First-principles data

CoNiGe2 (space group Pmc2_1), -0.75% biaxial strain in the (100) plane / PBE / distance from cobalt to the furthest atom in its first coordination sphere 2.890 Å / strain along the (100) plane normal 1.144 %
lanthanum cobaltate (space group Imma), -4.5% biaxial strain in the (010) plane / PBEsol / distance from cobalt to the furthest atom in its first coordination sphere 2.017 Å / strain along the (010) plane normal 5.618 %
VCoSi (space group Pnma), -3% biaxial strain in the (100) plane / PBE / distance from cobalt to the furthest atom in its first coordination sphere 2.308 Å / strain along the (100) plane normal 2.740 %
CaCo2O4 (space group Cmcm) / LDA / distance from cobalt to the furthest atom in its first coordination sphere 2.055 Å